Computed values

We ran DFT (r2SCAN) on a Ga atom (bonded to 5 O; 3.48 Å from the defect) at an O vacancy holding one H (charge +1; as H on metal; the missing O was bonded to 3 Ga and 1 Zn; nearest metals Ga at 1.8 Å, Ga at 2.0 Å, Ga at 2.4 Å, Zn at 2.6 Å and Ga at 3.6 Å) in amorphous indium gallium zinc oxide with an atomic ratio of In:Ga:Zn = 1:4:1 (remark: not checked against measurements; a learned potential made the glass; without the cell's charged background, about 0.2 eV higher per unit of positive charge; with the core hole its sign may differ) and found that its initial-state Ga 1s core-level binding energy shift relative to the Ga average in the defect-free film is -0.24 eV and its ΔEB(Ga 1s, initial state) with respect to the same site in the defect-free cell is 0.02 eV.